{"compound": "ordered Ge1.5Si1.5N4", "space_group": "P-6, #174", "system": "(0001) biaxial strain, ε = +0.5%", "method": "PBE", "ΔE vs. the undeformed cell [meV per atom]": 0.748, "mean in-plane stress σ∥ (positive = tensile) [GPa]": 2.248}
{"compound": "ZrTi5N6", "space_group": "C2/m, #12", "system": "uniaxially strained by +0.5% along [100]", "method": "PBEsol", "a-axis length [Å]": 5.263, "length of lattice vector b [Å]": 9.059, "c [Å]": 5.227, "density [g/cm³]": 5.864, "average nearest-neighbor distance [Å]": 2.093, "minimum first-shell coordination distance d_min of N [Å]": 2.066}
{"compound": "Hf3Zr2C2N3", "space_group": "Cm", "system": "-1.5% biaxial strain in the (100) plane", "method": "PBE", "a-axis length [Å]": 10.85, "length of lattice vector b [Å]": 3.209, "c [Å]": 7.871, "density [g/cm³]": 10.88, "average nearest-neighbor distance [Å]": 2.263, "minimum first-shell coordination distance d_min of Zr [Å]": 2.265}
{"compound": "LaAlTa2O8", "space_group": "C2", "method": "SevenNet-0 (machine-learned potential)", "volume [A^3/atom]": 13.7}